Computed values

Rb3AlGa2O6 (space group C2/m) | MACE-MPA-0 (machine-learned potential) | G_Hill: 55.08 GPa | Hill-averaged Young's modulus: 140.1 GPa | isotropic Poisson ratio (VRH): 0.272 | longitudinal wave speed c_L in a polycrystal: 5.710 km/s | speed of sound (shear waves, polycrystal): 3.196 km/s | θ_D^el: 446.9 K
Pd-Al compound Pd₃Al (space group I4/mmm) | PET-OMAD-S (machine-learned potential) | G_Hill: 45.16 GPa | Hill-averaged Young's modulus: 124.8 GPa | C11: 199.2 GPa | C12: 159.3 GPa | C13: 165.8 GPa | C33: 214.5 GPa
Pt-Cu compound PtCu₃ (space group I4/mmm) | PET-OMAD-S (machine-learned potential) | G_Hill: 52.31 GPa | Hill-averaged Young's modulus: 143.8 GPa | relative energy E_rel (reference: Pm3̄m structure): 4.87 meV per atom | isotropic Poisson ratio (VRH): 0.375 | longitudinal wave speed c_L in a polycrystal: 4.484 km/s | speed of sound (shear waves, polycrystal): 2.007 km/s
Sc₆TeSe₁₂ (space group R3̄) | SevenNet-0 (machine-learned potential) | G_Hill: 14.40 GPa | Hill-averaged Young's modulus: 39.77 GPa | C11: 78.24 GPa | C12: 52.39 GPa | C13: 45.91 GPa | C33: 62.91 GPa
InSiTe₂S (space group C2) | SevenNet-l3i5+D3(BJ) (machine-learned potential) | G_Hill: 13.40 GPa | Hill-averaged Young's modulus: 34.20 GPa | largest normal-mode wavenumber at the simulation cell's Brillouin-zone center: 544.8 1/cm | InSiTe₃–InSiS₃ mixing energy (P3̄1m endmembers as reference): -8.922 meV per atom | isotropic Poisson ratio (VRH): 0.276
Be₂Cd₂HgSe₅ (beryllium cadmium mercury selenide) (space group R3m) | PBEsol | G_Hill: 19.56 GPa | Hill-averaged Young's modulus: 52.64 GPa | C11: 77.04 GPa | C12: 38.12 GPa | C13: 42.53 GPa
In₂SnS (indium tin sulfide) (space group I4̄2d) | PET-OMAD-S (machine-learned potential) | G_Hill: 14.22 GPa | Hill-averaged Young's modulus: 38.39 GPa | C11: 52.80 GPa | C12: 37.94 GPa | C13: 36.26 GPa | C33: 55.58 GPa
HgInPSe (space group R3m) | PBEsol | G_Hill: 20.85 GPa | Hill-averaged Young's modulus: 55.80 GPa | C11: 87.81 GPa | C12: 40.16 GPa | C13: 39.29 GPa | C33: 106.4 GPa